r2SCAN+rVV10 predicts that MgSn2O5 (Cmcm) has a density of 5.50 g/cc, an E$_{hull}$ (compound itself excluded from the hull) of 69 meV per atom and a cohesive energy E$_c$ of 5.03 eV/atom.
GGA-PBEsol gives tetragonal Ti$_4$Cd$_3$ (#139) a density of 7.06 g/cc, an E$_{hull}$ (compound itself excluded from the hull) of 44 meV per atom and a total DOS at the Fermi energy of 0.87 per eV per atom.
r²SCAN predicts that cubic antiperovskite Sr$_3$BiN has a density of 5.66 g/cc, an E$_{hull}$ (compound itself excluded from the hull) of -167 meV per atom and a cohesive energy E$_c$ of 3.56 eV/atom.
r²SCAN gives HfTa6Mo5 (Immm) a density of 14.08 g/cc, an E$_{hull}$ (compound itself excluded from the hull) of 55 meV per atom, a cohesive energy E$_c$ of 6.97 eV/atom and a total DOS at the Fermi energy of 0.77 per eV per atom.
r2SCAN+rVV10 predicts that orthorhombic boron nitride (#42) has a density of 2.31 g/cc, an E$_{hull}$ (compound itself excluded from the hull) of -1227 meV per atom and a cohesive energy E$_c$ of 6.96 eV/atom. As measured, BN (amorphous) has a density of 2.28 g/cm³ (296 K). As measured, BN (zincblende, F-43m) has a cohesive energy of 6.8 eV per atom.
r2SCAN+rVV10 predicts that maslovite (BiPtTe) has a density of 11.76 g/cc, an E$_{hull}$ (compound itself excluded from the hull) of -14 meV per atom, a cohesive energy E$_c$ of 4.05 eV/atom and a total DOS at the Fermi energy of 0.47 per eV per atom. Experiment gives BiPtTe (maslovite, Pa-3) a density of 11.81 g/cm³ (calculated from X-ray cell).
r²SCAN gives TaMnGe (P-62m) a density of 11.40 g/cc, an E$_{hull}$ (compound itself excluded from the hull) of -35 meV per atom, a cohesive energy E$_c$ of 5.36 eV/atom and a total DOS at the Fermi energy of 0.40 per eV per atom.
r2SCAN+rVV10 gives orthorhombic Ti$_2$Zn$_3$Al$_3$ (#47) a density of 5.23 g/cc, an E$_{hull}$ (compound itself excluded from the hull) of -6 meV per atom, a cohesive energy E$_c$ of 3.66 eV/atom and a total DOS at the Fermi energy of 0.35 per eV per atom.
r2SCAN+rVV10 gives InSn3Bi (P21/m) a density of 7.84 g/cc, an E$_{hull}$ (compound itself excluded from the hull) of 130 meV per atom, a cohesive energy E$_c$ of 3.00 eV/atom and a total DOS at the Fermi energy of 0.46 per eV per atom.
r²SCAN gives La3BiS6 (R-3) a density of 4.56 g/cc, an E$_{hull}$ (compound itself excluded from the hull) of 45 meV per atom and a cohesive energy E$_c$ of 5.13 eV/atom.
r2SCAN+rVV10 gives cubic germanium(IV) sulfide (#205) a density of 4.28 g/cc, an E$_{hull}$ (compound itself excluded from the hull) of 421 meV per atom, a cohesive energy E$_c$ of 3.38 eV/atom and a total DOS at the Fermi energy of 0.43 per eV per atom. In the lab, GeS2 (orthorhombic, Fdd2) shows a density of 3.01 g/cm³. In the lab, GeS2 (phase not stated) shows a cohesive energy of 3.63 eV per atom (heats of formation).
r2SCAN+rVV10 gives triclinic BiRuO$_5$ (#1) a density of 5.87 g/cc, an E$_{hull}$ (compound itself excluded from the hull) of 159 meV per atom and a cohesive energy E$_c$ of 4.28 eV/atom.
r2SCAN+rVV10 gives orthorhombic BaTe$_2$O$_6$ (#63) a density of 6.23 g/cc, an E$_{hull}$ (compound itself excluded from the hull) of -24 meV per atom and a cohesive energy E$_c$ of 4.46 eV/atom.
r2SCAN+rVV10 gives Ba5SbI4 (I4/m) a density of 5.17 g/cc, an E$_{hull}$ (compound itself excluded from the hull) of -1 meV per atom, a cohesive energy E$_c$ of 3.60 eV/atom and a total DOS at the Fermi energy of 0.53 per eV per atom.
r2SCAN+rVV10 gives monoclinic SnGeS$_3$ (#14) a density of 3.90 g/cc, an E$_{hull}$ (compound itself excluded from the hull) of -5 meV per atom and a cohesive energy E$_c$ of 3.80 eV/atom. Experiment gives it a density of 3.879 g/cm³ (monoclinic, calculated from X-ray cell).
r2SCAN+rVV10 predicts that tetragonal NaSn$_3$Se$_4$ (#139) has a density of 5.70 g/cc, an E$_{hull}$ (compound itself excluded from the hull) of 19 meV per atom, a cohesive energy E$_c$ of 3.43 eV/atom and a total DOS at the Fermi energy of 0.35 per eV per atom.
r2SCAN+rVV10 predicts that trigonal zirconium(IV) molybdate (#163) has a density of 4.05 g/cc, an E$_{hull}$ (compound itself excluded from the hull) of 29 meV per atom and a cohesive energy E$_c$ of 6.24 eV/atom. Experimentally, ZrMo2O8 (monoclinic, C2/c) has a density of 4.771 g/cm³ (powder, X-ray density, X-ray diffraction).
r²SCAN predicts that CaMg3Bi3 (R3c) has a density of 6.18 g/cc, an E$_{hull}$ (compound itself excluded from the hull) of 170 meV per atom, a cohesive energy E$_c$ of 2.42 eV/atom and a total DOS at the Fermi energy of 0.34 per eV per atom.
r²SCAN gives trigonal SrTiTeO$_6$ (#149) a density of 4.76 g/cc, an E$_{hull}$ (compound itself excluded from the hull) of -39 meV per atom and a cohesive energy E$_c$ of 5.32 eV/atom.
r²SCAN predicts that tetragonal CuGaI$_4$ (#82) has a density of 4.69 g/cc, an E$_{hull}$ (compound itself excluded from the hull) of -28 meV per atom and a cohesive energy E$_c$ of 2.44 eV/atom.
r2SCAN+U gives hexagonal Ra$_2$CrNbO$_6$ (#194) a density of 8.18 g/cc and an E$_{hull}$ (compound itself excluded from the hull) of -48 meV per atom.
r2SCAN+U predicts that orthorhombic PbMnO(BO$_3$) (#62) has a density of 6.40 g/cc and an E$_{hull}$ (compound itself excluded from the hull) of -29 meV per atom.
r2SCAN+U+rVV10 gives orthorhombic CuGeO3 (Pmma) a density of 5.26 g/cc and an E$_{hull}$ (compound itself excluded from the hull) of 43 meV per atom. As measured, it has a density of 5.11 g/cm³.
r²SCAN predicts that rhombohedral ScZr$_4$S$_8$ (#166) has a density of 3.99 g/cc, an E$_{hull}$ (compound itself excluded from the hull) of 6 meV per atom, a cohesive energy E$_c$ of 5.77 eV/atom and a total DOS at the Fermi energy of 0.34 per eV per atom.